Calculated properties

InN (11-20) surface, otherwise clean, reaction NH3(g) + Cl* → NH2* + HCl(g) (exchange with a surface group; the molecule's H atom bonds to the surface group's Cl atom, and the rest of the molecule stays on the surface) at a surface In atom, with an H-terminated N neighbour, 1.40 nm² supercell / rev-vdW-DF2//r2SCAN+rVV10 (remark: not checked against measurements; the reference surface relaxed to a lower form; the surface rearranged as it relaxed) / pre-reaction adsorption energy, negative when bound -1.59 eV / energy of reaction between isolated reactants and isolated products 1.19 eV
pristine InAs(110) surface, reaction H2 → H* + H* (dissociative adsorption), in-plane supercell area 1.57 nm² / HSE06-D3(BJ)//r2SCAN+rVV10 (remark: not checked against measurements) / pre-reaction adsorption energy, negative when bound -0.11 eV / reaction energy with the separated reactants as the zero of energy, to the product 0.37 eV / E(product, best site found) − E(separated reactants) 0.01 eV
β-PbF2(111) surface, ligand transfer F* + SiCl2(CH3)2 → Cl* + SiFCl(CH3)2, which hands Cl to a top Pb atom (originally bonded to 7 F), 1.35 nm² slab cell / RPBE//r2SCAN+rVV10 (remark: not checked against measurements) / binding energy of the reactant on the surface before reaction (negative if bound) 0.57 eV
hydroxylated α-Al2O3(0001), with 5.1 terminal OH and 5.1 bridging OH per nm², reaction O-H* + ZrCp(NMe2)3 → O-Zr(C5H5)(NMe2)2* + HNMe2 (first ligand exchange), 1.37 nm² cell / RPBE//r2SCAN+rVV10 (remark: not checked against measurements) / pre-reaction adsorption energy, negative when bound 1.23 eV / reaction energy for the lowest-energy site found, between separated reactants and separated products -0.83 eV
amorphous HfF4, ligand transfer F* + SnCl4 → Cl* + SnFCl3, which hands Cl to a top Hf atom (originally bonded to 6 F), 1.39 nm² cell / HSE06-D3(BJ)//r2SCAN+rVV10 (remark: not checked against measurements; one site of one small amorphous model) / binding energy of the reactant on the surface before reaction (negative if bound) -0.75 eV / E_rxn, isolated reactants to isolated products 0.53 eV / reaction energy from the separated reactants to the adsorbed products, before desorption -0.44 eV / desorption energy of the gaseous reaction product 0.97 eV
chlorine-terminated Ge(110) surface, reaction GeCl2(g) + Cl* → GeCl3* (insertion in a surface bond) at a surface Ge atom, in-plane supercell area 1.36 nm² / RPBE//r2SCAN+rVV10 (remark: not checked against measurements; includes the strain of a crowded layer) / pre-reaction adsorption energy, negative when bound 0.14 eV / reaction energy with the separated reactants as the zero of energy, to the product 1.98 eV
Si(001)-(2×1):H, reaction GeCl4(g) + H* → GeCl3* + HCl(g) (exchange with a surface group; the two bonds swap partners) at a surface Ge atom next to Si, A_cell = 2.36 nm² / HSE06-D3(BJ)//r2SCAN+rVV10 (remark: not checked against measurements) / reactant Ead (negative for exothermic adsorption) -0.47 eV / E(separated products) − E(separated reactants) -0.66 eV
low quartz SiO2(10-10) with 7.6 vicinal silanols per square nanometre, etch step (*O)Si(OH)3 + H2O(g) → *OH + Si(OH)4(g) (H2O breaking the last Si-O back bond; once the site has reacted with 2 H2O), A_cell = 1.31 nm² / HSE06-D3(BJ)//r2SCAN+rVV10 (remark: not checked against measurements) / initial-state adsorption energy Ead (negative for binding) -0.77 eV / E(separated products) − E(separated reactants) 0.82 eV / reaction energy from separated reactants to adsorbed products -0.21 eV / energy required to desorb the volatile reaction product 1.03 eV
Ge(001)-(2×1):Cl, reaction GeH4(g) + Cl* → GeH3* + HCl(g) (exchange with a surface group; the two bonds swap partners) at a surface Sn atom next to Ge, in-plane supercell area 2.56 nm² / HSE06-D3(BJ)//r2SCAN+rVV10 (remark: not checked against measurements) / pre-reaction adsorption energy, negative when bound -0.23 eV / energy of reaction between isolated reactants and isolated products -0.10 eV / reaction energy from separated reactants to adsorbed products, before desorption -0.20 eV / energy cost of desorbing the gaseous product from the surface 0.11 eV
Si(100)-(2×1), with one H on each dimer atom, etch step (*Si)2(*SiH)SnH + H2O2(g) → (*Si)(*SiH)SnH(OH) + *Si(OH) (H2O2 breaking the Sn-Si back bond; Sn in place of the reacting Si atom), 1.18 nm² cell / HSE06-D3(BJ)//r2SCAN+rVV10 (remark: not checked against measurements) / initial-state adsorption energy Ead (negative for binding) -0.28 eV / product energy minus the sum of the isolated reactant energies -3.58 eV
a-Ta2O5 surface, OH coverage 4.7 nm⁻², reaction O-Ti(NMe2)3* + H2O → O-Ti(NMe2)2(OH)* + HNMe2 (co-reactant's ligand exchange; following O-H* + Ti(NMe2)4 → O-Ti(NMe2)3* + HNMe2; the grafted Ti is bonded to two O and one OH of the surface), in-plane supercell area 1.27 nm² / RPBE//r2SCAN+rVV10 (remark: not checked against measurements; one patch of a glass that a learned potential made) / pre-reaction adsorption energy, negative when bound -0.43 eV / reaction energy for the lowest-energy site found, between separated reactants and separated products -1.23 eV
β-Si3N4(0001) with 6.0 NH2 and 6.0 NH per nm², etch step (*N)2(*NH)Si(CF3) + H2O(g) → (*N)2(*NH)Si(OH) + CHF3(g) (H2O replacing CF3), 1.50 nm² cell / rev-vdW-DF2//r2SCAN+rVV10 (remark: not checked against measurements) / initial-state adsorption energy Ead (negative for binding) -0.45 eV / E(separated products) − E(separated reactants) -1.42 eV
amorphous Si2N2O terminated with 1.7 NH2, 3.4 OH and 3.4 NH groups per nm², etch step (*NH)(*O)Si(OH)2 + H2O(g) → (*O)Si(OH)3 + *NH2 (H2O breaking the Si-N back bond; once the site has reacted with 1 H2O), at the silicon atom originally bound to oxygen at 1.62, 1.63 and 1.66 Å and to nitrogen at 1.71 Å, with the 1.71 Å bond being cleaved, 1.18 nm² slab model / RPBE//r2SCAN+rVV10 (remark: not checked against measurements; one patch of a glass that a learned potential made; one site of one small amorphous model; the surface is metastable, as it has a lower form) / initial-state adsorption energy Ead (negative for binding) -0.43 eV / E(product) − E(separated reactants) at the best site found 1.24 eV
bixbyite In2O3(111) with a bridging hydroxyl coverage of 3.4 OH/nm², reaction O-Sn(OMe)3* + H2O → O-Sn(OH)(OMe)2* + MeOH (co-reactant's ligand exchange; following O-H* + Sn(OMe)4 → O-Sn(OMe)3* + MeOH; the grafted Sn is bonded to two O of the surface), in-plane supercell area 1.78 nm² / HSE06-D3(BJ)//r2SCAN+rVV10 (remark: not checked against measurements) / pre-reaction adsorption energy, negative when bound -1.20 eV / energy of reaction between isolated reactants and isolated products 0.12 eV / reaction energy for the lowest-energy site found, between separated reactants and separated products 0.03 eV / reaction energy from separated reactants to adsorbed products, before desorption -0.22 eV / energy cost of desorbing the gaseous product from the surface 0.34 eV
GaN (0001) slab carrying 0.75 F per top Ga, ligand transfer F* + Si(CH3)4 → CH3* + SiF(CH3)3, which hands CH3 to a top Ga atom (originally bonded to 3 N and 3 F), 1.40 nm² slab cell / ωB97M-V//r2SCAN+rVV10 (remark: not checked against measurements; the polar slab has an unscreened field) / binding energy of the reactant on the surface before reaction (negative if bound) -0.97 eV / reaction energy from the separated reactants to the adsorbed products, before desorption -1.69 eV
clean a-HfO2, ligand transfer O* + BBr3 → O-BBr2* + Br*, which hands Br to a top Hf atom (originally bonded to 5 O), 1.19 nm² slab cell / HSE06-D3(BJ)//r2SCAN+rVV10 (remark: not checked against measurements; one patch of a glass that a learned potential made) / binding energy of the reactant on the surface before reaction (negative if bound) -2.74 eV / reaction energy with the separated reactants as the zero of energy -3.83 eV
hydroxylated monoclinic ZrO2 (-111) with terminal OH, bridging OH and H2O densities of 2.3, 2.3 and 2.3 nm⁻² respectively, reaction O-H* + MoO2Cl2 → O-MoO2Cl* + HCl (first ligand exchange), A_cell = 1.33 nm² / HSE06-D3(BJ)//r2SCAN+rVV10 (remark: not checked against measurements; includes a rearrangement of the surface; other bonds change too) / reactant Ead (negative for exothermic adsorption) -2.29 eV
m-WO3(001) (clean), reaction ZnEt2 → ZnEt* + Et* (dissociative adsorption), in-plane supercell area 1.08 nm² / HSE06-D3(BJ)//r2SCAN+rVV10 (remark: not checked against measurements; crowded by its periodic images) / pre-reaction adsorption energy, negative when bound -1.05 eV
bare GaSb(110), etch step *SbH + HBr(g) → Br (on 1 Ga) + *SbH-H (HBr splitting its H-Br bond; once the site has reacted with 1 HBr), 1.58 nm² cell / rev-vdW-DF2//r2SCAN+rVV10 (remark: not checked against measurements) / initial-state adsorption energy Ead (negative for binding) -0.70 eV / product energy minus the sum of the isolated reactant energies -0.60 eV
hydroxylated wz-ZnO(0001) with 5.6 bridging OH per nm², reaction O-H* + Ga(NMe2)3 → O-Ga(NMe2)2* + HNMe2 (first ligand exchange), in-plane supercell area 1.08 nm² / rev-vdW-DF2//r2SCAN+rVV10 (remark: not checked against measurements; a more strongly bound state lies off this path; the polar slab has an unscreened field) / pre-reaction adsorption energy, negative when bound -2.25 eV
ZnF2(110), ligand transfer F* + GaCl3 → Cl* + GaFCl2, which hands Cl to a top Zn atom (originally bonded to 5 F), 1.65 nm² cell / rev-vdW-DF2//r2SCAN+rVV10 (remark: not checked against measurements) / binding energy of the reactant on the surface before reaction (negative if bound) -1.63 eV / E_rxn, isolated reactants to isolated products 0.05 eV
GaAs(110) clean surface, reaction Al(CH3)3(g) → Al(CH3)2* + CH3* (dissociative adsorption; Al(CH3)2 goes to the Ga atom and CH3 to the As atom) at two top atoms that face each other across a trough (bare Ga and bare As), in-plane supercell area 1.35 nm² / HSE06-D3(BJ)//r2SCAN+rVV10 (remark: not checked against measurements) / pre-reaction adsorption energy, negative when bound -1.42 eV / reaction energy with the separated reactants as the zero of energy, to the product -0.19 eV
hydroxylated β-Ga2O3(010) with a terminal-OH coverage of 5.8 per nm² and a bridging-OH coverage of 5.8 per nm², reaction O-H* + ZnCl2 → O-ZnCl* + HCl (first ligand exchange), in-plane supercell area 1.37 nm² / HSE06-D3(BJ)//r2SCAN+rVV10 (remark: not checked against measurements) / pre-reaction adsorption energy, negative when bound -1.96 eV / reaction energy for the lowest-energy site found, between separated reactants and separated products -0.95 eV
α-AlF3(01-12) at its fivefold site, ligand transfer F* + In(CH3)3 → CH3* + InF(CH3)2, which hands CH3 to a top Al atom (originally bonded to 5 F), 1.92 nm² cell / r2SCAN+rVV10 (remark: not checked against measurements) / binding energy of the reactant on the surface before reaction (negative if bound) -1.90 eV / E_rxn, isolated reactants to isolated products 1.51 eV / reaction energy from the separated reactants to the adsorbed products, before desorption -1.43 eV / desorption energy of the gaseous reaction product 2.94 eV
diamond (111) (H-terminated apart from the reacting site), reaction H(g) + F* → HF(g) (abstraction by a radical) at a surface C atom, with an H-terminated C neighbour, 0.88 nm² supercell / rev-vdW-DF2//r2SCAN+rVV10 (remark: not checked against measurements) / pre-reaction adsorption energy, negative when bound -0.04 eV / energy of reaction between isolated reactants and isolated products -0.92 eV / reaction energy from separated reactants to adsorbed products, before desorption -0.96 eV / energy cost of desorbing the gaseous product from the surface 0.03 eV
InP(110) clean surface, reaction H2Se(g) → SeH* + H* (dissociative adsorption; SeH goes to the In atom and H to the P atom) at two bonded surface atoms (bare In and bare P), in-plane supercell area 1.47 nm² / HSE06-D3(BJ)//r2SCAN+rVV10 (remark: not checked against measurements) / pre-reaction adsorption energy, negative when bound -1.05 eV / reaction energy with the separated reactants as the zero of energy, to the product -1.53 eV